Formula  Case  Functional  Remark  log10 of the first-order rate constant for molecular desorption in s⁻¹ at 150 °C
SiO$_{2}$(101) (α-cristobalite, 4.9 Si-H/nm²)  butanethiol adsorbed, surface cell area 1.63 nm²  transition-state theory on ωB97M-V//r²SCAN+rVV10  not checked against measurements  12.3